Computed values

compound  system  functional  remark  nuclear quadrupole coupling constant C_Q of ¹⁷O [MHz]
reduced-density amorphous InGaZnO4 (ρ = 4.75 g cm⁻³)  O atom (bonded to 3 Ga; 3.39 Å from the defect) at an O vacancy (charge 0; the missing O was bonded to 1 In, 1 Ga and 1 Zn; nearest metals In at 1.5 Å, Zn at 1.7 Å, Ga at 2.7 Å, Zn at 2.9 Å and Zn at 3.5 Å)  HSE06 on r2SCAN geometries  such values missed their lab check; a learned potential made the glass; includes a lasting rearrangement of the glass  3.18